DFT results

Calculations on a Ga atom (bonded to 4 O; 2.76 Å from the defect) at an O vacancy holding one H (charge -1; as H on metal; the missing O was bonded to 1 In and 2 Ga; nearest metals In at 1.9 Å, Ga at 2.0 Å, Ga at 2.8 Å, Ga at 3.5 Å and Ga at 3.6 Å) in amorphous In-Ga oxide (In:Ga = 1:5) with r²SCAN (remark: such values missed their lab check; a learned potential made the glass; it may ionize in a larger cell; metals trap two of the electrons, and in HSE06 such forms are almost never as stable as charge +1) yield a NQCC C_Q for Ga-71 of 19.6 MHz and a quadrupolar asymmetry parameter ηQ of 0.89.
With rev-vdW-DF2, we obtain for the band of the bend of OH bonded to Si (mixed with the rock of CH3 bonded to N; antisymmetric N-C stretch of CH3 bonded to N; the higher in wavenumber of 2 such; one mode per cell) at the reacting site before the step O-Hf(C5H5)(NMe2)2* → O-HfH(C5H5)(NMe2)* + MeN=CH2 (earlier: HfCp(NMe2)3 binds at O-H and loses NMe2 as HNMe2) on hydroxylated α-cristobalite SiO2(101) (single silanols, 4.9 OH/nm²) (computational cell 1.6 nm² in area) (remark: not checked against measurements) an IR intensity per cell with the field normal to the surface of 69 km/mol.
With rev-vdW-DF2, we obtain for a 6-atom tin cluster supported on monolayer HfS2 in the 1T phase (adsorbed without reacting with the surface) (remark: the same calculation in r2SCAN+rVV10 missed its lab check) an energy of the heaped or upright form relative to the flat-lying form of -0.24 eV.
Calculations on the etch step (*Ge)2(*GeH)Ge(SH) + HF(g) → (*Ge)2GeF(SH) + *GeH2 (HF breaking the Ge-Ge dimer bond) on SH/H-terminated Ge(100)-(2×1), one SH and one H per dimer, with the SH groups all on one side of the row (one Ge atom whose starting neighbours are S at 2.26, Ge at 2.45, Ge at 2.46 and Ge at 2.50 Å, A = 1.28 nm²) with rev-vdW-DF2//r2SCAN+rVV10 (remark: r2SCAN+rVV10 missed its lab check on barriers) yield a ΔE‡ relative to the adsorbed state of 1.41 eV, a transition-state energy relative to the separated reactants of 0.96 eV and an Eb,rev of 1.22 eV.
With RPBE//rev-vdW-DF2, we obtain for adsorbed Mo(PF3)4 splitting into adsorbed Mo(PF3)3 and PF3 on tetragonal MoSi2(110) with Mo/Si termination (remark: an earlier saddle may be higher; no saddle was found on the path) a maximum energy along the proposed reaction path, relative to the adsorbed reactant of 0.43 eV.
With rev-vdW-DF2, we obtain for formation of cyclo[CH2CH2CH2CH2CH2CH2CH2CH]* and H* from cyclo[CH2CH2CH2CH2CH2CH2CH2CH2]* on the Rh(100) facet a transition-state C–H bond length for the bond being broken of 1.63 Å, a ν_imag of the transition state (magnitude, slab frozen) of 580 1/cm, a net charge on the adsorbate at the saddle point (Bader partitioning) of -0.02 e and a zero-point energy contribution to the forward activation barrier of -0.20 eV.
Calculations on an O atom (bonded to 1 In, 1 Ga and 2 Zn; 2.75 Å from the defect) at interstitial H (charge -1; as a hydroxyl; nearest metals Zn at 2.3 Å, Zn at 2.4 Å, Ga at 2.5 Å, Ga at 2.6 Å and Zn at 2.7 Å) in non-crystalline In–Ga–Zn oxide with [In]:[Ga]:[Zn] = 2:3:1 with HSE06 on r2SCAN geometries (remark: such values missed their lab check; a learned potential made the glass; metals trap two of the electrons, and in HSE06 such forms are almost never as stable as charge +1) yield a ¹⁷O QCC (C_Q) of 2.30 MHz.
Calculations on an O atom (bonded to 2 Ga and 1 Zn; 3.01 Å from the defect) at an O vacancy holding two H (charge +2; as one H on metal and a hydroxyl; the missing O was bonded to 2 Ga and 1 Zn; nearest metals Zn at 1.7 Å, Ga at 1.8 Å, Ga at 3.0 Å, Ga at 3.1 Å and Ga at 3.6 Å) in amorphous Ga-Zn oxide (Ga:Zn = 1:1) with LAK on r2SCAN geometries (remark: such values missed their lab check; a learned potential made the glass; includes a lasting rearrangement of the glass) yield a ¹⁷O QCC (C_Q) of 4.48 MHz.